α-Al2O3 (R-3c), Be on Al's site, charge +1, C1 but nearly C3 symmetry by HSE06 at r2SCAN's lattice -> ⟨d(Be–O)⟩ over 3 O neighbors of the defect Be 1.589 Å